SnSi₅C₆ (No. 157) by GFN1-xTB (tight binding) -> reciprocal of the direction-averaged inverse hole effective mass 1.059 m0
BiAuAgK₄Sb (No. 8) by PBEsol -> reciprocal of the direction-averaged inverse hole effective mass 1.204 m0